DFT (LDA) gives a neutral indium self-interstitial in In4TeSe2S [R3m] (32-atom cell, from the pure elements) (remark: doubtful: it includes the strain energy of another functional's geometry) a defect formation energy of 0.98 eV. vdW-DF-cx predicts that a neutral indium-on-aluminum antisite in InAlAsBi [Pmm2] (32-atom cell, from the pure elements) (remark: doubtful: it includes the strain energy of another functional's geometry) has a defect formation energy of 0.32 eV. DFT (LDA) predicts that a neutral selenium vacancy in Hf2S3Se [P3m1] (24-atom cell, from the pure elements) (remark: doubtful: it includes the strain energy of another functional's geometry) has a defect formation energy of 1.49 eV. DFT-PBE predicts that a neutral germanium vacancy (site 1 of 3) in Ge3Si5 [P3m1] (32-atom cell, Si-rich) has a defect formation energy of 2.38 eV.